DFT results

DFT-HSE06 run on barium rhodate (BaRhO3) (#194) finished: mean density of states in a window of roughly ±0.2 eV centred on EF = 0.321 states/eV per atom